crystal, case, functional, remark, result
amorphous InGaZnO_x (In/Ga/Zn molar ratio 2/1/3), "Zn atom (bonded to 4 O; 3.73 Å from the defect) at an O vacancy (charge 0; the missing O was bonded to 1 In and 2 Zn; nearest metals Zn at 1.2 Å, In at 1.8 Å, Zn at 2.5 Å, Zn at 3.3 Å and Zn at 3.3 Å)", LAK on r2SCAN geometries, such values missed their lab check; a learned potential made the glass, ⁶⁷Zn quadrupole coupling constant (C_Q) -22.4 MHz
amorphous Ga-Zn oxide (Ga:Zn = 1:5), "Zn atom (bonded to 4 O at 1.91 to 2.16 Å) (the higher in coupling of 2 such), defect-free, quenched sample 6", r2SCAN meta-GGA, "such values missed their lab check; a learned potential made the glass; the sign means little, as η is near 1", ⁶⁷Zn quadrupole coupling constant (C_Q) 29.8 MHz; EFG asymmetry parameter η 0.91
amorphous Ga-Zn-O with Ga:Zn = 1:2, "Zn atom (bonded to 4 O at 1.90 to 2.02 Å), pristine, quenched model 4", r2SCAN meta-GGA, such values missed their lab check; a learned potential made the glass, ⁶⁷Zn quadrupole coupling constant (C_Q) 28.2 MHz; EFG asymmetry parameter η 0.38
amorphous InGaZnO_x (In/Ga/Zn molar ratio 1/3/6), "Zn atom (bonded to 4 O; 3.41 Å from the defect) at an O vacancy with one H 2.4 Å away (charge -1; as H on metal; the missing O was bonded to 2 In, 1 Ga and 1 Zn; the metals nearest to the vacant site are In at 1.7 Å, Ga at 1.9 Å, Zn at 2.3 Å, In at 2.6 Å and Zn at 3.4 Å)", LAK on r2SCAN geometries, "such values missed their lab check; a learned potential made the glass; it may ionize in a larger cell; metals trap two of the electrons, and in HSE06 such forms are almost never as stable as charge +1", ⁶⁷Zn quadrupole coupling constant (C_Q) 11.7 MHz
amorphous In-Zn oxide (In:Zn = 1:5), "Zn atom (bonded to 4 O; 3.63 Å from the defect) at interstitial H (charge -1; as H on metal; nearest metals Zn at 1.6 Å, Zn at 1.7 Å, Zn at 2.4 Å, Zn at 2.5 Å and In at 3.1 Å)", HSE06 on r2SCAN geometries, such values missed their lab check; a learned potential made the glass; usually not the lowest form at this charge, ⁶⁷Zn quadrupole coupling constant (C_Q) -17.5 MHz
amorphous In-Zn-O with In:Zn = 1:2, "Zn atom (bonded to 3 O and 1 H; to 4 O without the defect; 1.72 Å from the defect) at an O vacancy holding one H (charge +1; as H on metal; the missing O was bonded to 1 In and 3 Zn; nearest metals Zn at 1.9 Å, Zn at 1.9 Å, In at 2.4 Å, Zn at 2.8 Å and In at 3.0 Å)", HSE06 on r2SCAN geometries, such values missed their lab check; a learned potential made the glass; includes a lasting rearrangement of the glass, ⁶⁷Zn quadrupole coupling constant (C_Q) 17.5 MHz
amorphous Ga-Zn-O with Ga:Zn = 2:1, "Zn atom (bonded to 4 O; 3.71 Å from the defect) at an O vacancy (charge +2; the missing O was bonded to 2 Ga and 1 Zn; nearest metals Zn at 2.6 Å, Zn at 3.0 Å, Ga at 3.1 Å, Ga at 3.2 Å and Ga at 3.6 Å)", LAK on r2SCAN geometries, "such values missed their lab check; a learned potential made the glass; the sign means little, as η is near 1", ⁶⁷Zn quadrupole coupling constant (C_Q) -12.3 MHz
amorphous Ga-Zn-O with Ga:Zn = 1:1, "Zn atom (bonded to 4 O; 2.50 Å from the defect) at interstitial H (charge +1; as a hydroxyl; nearest metals Ga at 2.4 Å, Zn at 2.5 Å, Ga at 2.6 Å, Zn at 3.1 Å and Zn at 3.1 Å)", LAK on r2SCAN geometries, such values missed their lab check; a learned potential made the glass; includes a lasting rearrangement of the glass, ⁶⁷Zn quadrupole coupling constant (C_Q) 18.8 MHz
amorphous InGaZnO_x (In/Ga/Zn molar ratio 1/1/2), "Zn atom (bonded to 4 O at 1.94 to 2.14 Å) (the lower in coupling of 2 such), pristine, quenched model 7", HSE06 on r2SCAN geometries, such values missed their lab check; a learned potential made the glass, ⁶⁷Zn quadrupole coupling constant (C_Q) -23.2 MHz
amorphous In-Zn oxide (In:Zn = 1:3), "Zn atom (bonded to 4 O; 3.79 Å from the defect) (the higher in coupling of 2 such) at an O vacancy with one H 3.4 Å away (charge -1; as H on metal; the missing O was bonded to 4 Zn; the metals nearest to the vacant site are In at 1.8 Å, Zn at 1.9 Å, Zn at 1.9 Å, Zn at 2.7 Å and Zn at 3.1 Å)", r2SCAN meta-GGA, "such values missed their lab check; a learned potential made the glass; it may ionize in a larger cell; metals trap two of the electrons, and in HSE06 such forms are almost never as stable as charge +1", ⁶⁷Zn quadrupole coupling constant (C_Q) -12.9 MHz; EFG asymmetry parameter η 0.68
amorphous In-Zn-O with In:Zn = 2:1, "Zn atom (neighbours O at 2.03, 2.07, 2.19 and 2.21 Å; H at 1.65 Å; nearest metal Zn at 3.07 Å; 1.65 Å from the defect) at two interstitial H from a split H2 (charge 0; as one H on metal and a hydroxyl; the metals nearest to either H are Zn at 1.6 Å, Zn at 2.4 Å, In at 2.5 Å, Zn at 2.6 Å and In at 2.7 Å)", LAK on r2SCAN geometries, such values missed their lab check; a learned potential made the glass, ⁶⁷Zn quadrupole coupling constant (C_Q) 15.4 MHz; EFG asymmetry parameter η 0.78